α-cristobalite SiO2(101) with 4.9 single silanols per nm², band of the O-H stretch of weakly hydrogen-bonded OH bonded to Si (one mode per cell) at the reacting site before the step Y-O-H* + HfCl4 → Y-O-HfCl3* + HCl (earlier: YCp3 binds at O-H and loses Cp as CpH, then H2O replaces the grafted group's Cp with OH, releasing CpH (twice)), 1.6 nm² cell by DFT-PBEsol (remark: not checked against measurements; one OH had gained or lost an atom beforehand, which the equation doesn't show) => IR intensity per cell with the field normal to the surface 14 km/mol